We ran r2SCAN+rVV10 with HSE06 band edges on As replacing Se in rhombohedral Bi₂Se₃ (space group R-3m) (substitutional on Wyckoff letter c (multiplicity 6), bismuth coordination number 3, mean neighbour distance 2.85 Å) (remark: spin-orbit coupling matters here, and is left out; a charge may not be stable; an unsure finite-size correction; this method missed its lab check) and found that its ε(+5/-1) − Ev is 0.12 eV and its Ec − ε(+5/-1) is 0.68 eV.
We ran DD-RSH-CAM on Co replacing Ti in anatase (TiO₂) (remark: less sure for a partly filled d or f shell; a charge may not be stable; this method missed its lab check) and found that its ε(-2/-3) − Ev is 4.51 eV and its Ec − ε(-2/-3) is 0.15 eV.
We ran G₀W₀@r2SCAN + r2SCAN relaxation energies on Ag replacing Ga in luzonite-type AlGa₃As₄ (alloy with an ordered atomic arrangement) (remark: less sure for a partly filled d or f shell; not converged with the cell's size; not checked against measurements) and found that its ε(-1/-2) − Ev is 0.83 eV.
When an Ru atom dissolved interstitially in amorphous Y₂O₃ (mean of per-cell minimum-energy sites) is calculated with PBEsol on r2SCAN geometries (remark: not checked against measurements; a learned potential made the glass), the ε(+4/+3) − Ev is 0.90 eV, the ε(+3/+2) − Ev is 1.32 eV and the ε(+2/0) − Ev is 2.21 eV.
We ran DD-r2SCAN on Sc on Hf's site next to interstitial Cu in monoclinic HfO2 (space group P21/c) (net spin 1 μB at charge +1 and 0 μB at charge 0) and found that its ε(+1/0) − Ev is 3.44 eV and its Ec − ε(+1/0) is 3.14 eV.
When a Pt interstitial in ferroelectric NbLiO₃ (space group R3c) is calculated with r2SCAN with HSE06 band edges (remark: a lower state may be missing; spin-orbit coupling matters here, and is left out; less sure for a partly filled d or f shell; an unsure finite-size correction; the carriers may be the host's own; a charge may not be stable; the host's gap is unsure; the guest may have taken a host atom's site), the ε(+6/+5) − Ev is 0.63 eV and the Ec − ε(+6/+5) is 4.40 eV.
When self-trapped holes (a peroxide at charge +2) in amorphous InGaZnO4 (cooled at 3 K/ps) (on atoms within a few Å of an O site at the top of the valence band, originally bonded to Ga at 1.86 Å, Zn at 2.01 Å, Ga at 2.08 Å, Zn at 2.16 Å) is calculated with r2SCAN (remark: a learned potential made the glass; not checked against measurements, and a related check on crystals missed; one site in one model), the ε(+2/0) − Ev is 0.06 eV.
We ran r2SCAN with HSE06 band edges on a Fe interstitial in AlInP₂ (space group P-4m2) (remark: a lower state may be missing; less sure for a partly filled d or f shell; a charge may not be stable; an unsure finite-size correction) and found that its ε(+3/+2) − Ev is 0.00 eV and its Ec − ε(+3/+2) is 2.27 eV.
When a Pd interstitial in zircon-type HfSiO₄ is calculated with G₀W₀@r2SCAN + r2SCAN relaxation energies (remark: a lower state may be missing; less sure for a partly filled d or f shell; an unsure finite-size correction; the host's gap may be too narrow; not converged with the cell's size; not checked against measurements), the ε(+4/+3) − Ev is 0.73 eV and the ε(+3/+2) − Ev is 1.50 eV.
When Mo replacing Ba in rhombohedral TiBaO₃ is calculated with DD-RSH-CAM (remark: less sure for a partly filled d or f shell), the ε(+4/+3) − Ev is 2.33 eV and the Ec − ε(+4/+3) is 2.86 eV.
When Hf on Ga's site in Ga7AlAs8 (space group F-43m) (an ordered alloy, on the 24g site with 4 As neighbours at a mean 2.46 Å) is calculated with r2SCAN with HSE06 band edges (remark: spin-orbit coupling matters here, and is left out; less sure for a partly filled d or f shell; this method missed its lab check), the ε(+1/0) − Ev is 1.29 eV and the Ec − ε(+1/0) is 0.19 eV.
When Pt on Ti's site in tetragonal SrTiO3 (space group I4/mcm) (net spin 1 μB at charge +1 and 0 μB at charge 0) is calculated with HSE06 (remark: depends on the cell's size; the host itself traps this carrier about as well; may include a distortion of the host itself), the ε(+1/0) − Ev is 0.58 eV and the Ec − ε(+1/0) is 2.77 eV.